Compound  Space group  Method  Result
SrCo6As4  P-6m2  DFT (r2SCAN)  nearest neighbours (Co–As) 2.37 Å; nearest neighbours (Sr–As) 2.92 Å
Y2Ni3Ge  R-3m  DFT (r2SCAN)  nearest neighbours (Ni–Ge) 2.53 Å; nearest neighbours (Y–Ni) 2.98 Å
Ti3PdAl2C  Fd-3m  DFT (r2SCAN)  nearest neighbours (Ti–C) 2.16 Å; nearest neighbours (Pd–Al) 2.52 Å
Y2BiAs  R-3m  r2SCAN+rVV10  nearest neighbours (Y–As) 2.93 Å; nearest neighbours (Y–Bi) 3.11 Å
Ra2ScPaO6  Fm-3m  DFT (r2SCAN)  nearest neighbours (Sc–O) 2.14 Å; nearest neighbours (Pa–O) 2.18 Å; nearest neighbours (Ra–O) 3.05 Å
LiLaOSe  P4/nmm  DFT (r2SCAN)  nearest neighbours (La–O) 2.38 Å; nearest neighbours (Li–Se) 2.56 Å
NbMoB2  Pmc21  DFT (r2SCAN)  nearest neighbours (B–B) 1.86 Å; nearest neighbours (Mo–B) 2.34 Å; nearest neighbours (Nb–B) 2.37 Å
Sr3Fe2ZrO9  P-3m1  r2SCAN+U  nearest neighbours (Fe–O) 1.91 Å; nearest neighbours (Zr–O) 2.05 Å; nearest neighbours (Sr–O) 2.72 Å
CuGa2Te4  I-42m  r2SCAN+rVV10  nearest neighbours (Cu–Te) 2.56 Å; nearest neighbours (Ga–Te) 2.62 Å
CrVSe4  P-6m2  r2SCAN+rVV10  nearest neighbours (Cr–Se) 2.47 Å; nearest neighbours (V–Se) 2.49 Å
Sr2NiNbO6  I4/m  r2SCAN+U  nearest neighbours (Ni–O) 1.91 Å; nearest neighbours (Nb–O) 1.97 Å; nearest neighbours (Sr–O) 2.64 Å
Cs6CdS4  P63mc  r2SCAN+rVV10  nearest neighbours (Cd–S) 2.60 Å; nearest neighbours (Cs–S) 3.39 Å
Cs2BaTa6O3Br15  P-31c  r2SCAN+rVV10  nearest neighbours (Ta–O) 1.93 Å; nearest neighbours (Ta–Br) 2.61 Å; nearest neighbours (Ba–O) 2.73 Å; nearest neighbours (Cs–Br) 3.61 Å
CsSeCN  Pnma  r2SCAN+rVV10  nearest neighbours (C–N) 1.18 Å; nearest neighbours (C–Se) 1.79 Å; nearest neighbours (Cs–N) 3.16 Å
ordered Cs1.5Rb0.5TlH3  P-3m1  r2SCAN+rVV10  nearest neighbours (Tl–H) 2.01 Å; nearest neighbours (Rb–H) 2.73 Å; nearest neighbours (Cs–H) 3.28 Å
Ba2Au4Zn3Ge  P-4m2  DFT (r2SCAN)  nearest neighbours (Au–Zn) 2.64 Å; nearest neighbours (Au–Ge) 2.66 Å; nearest neighbours (Ba–Au) 3.47 Å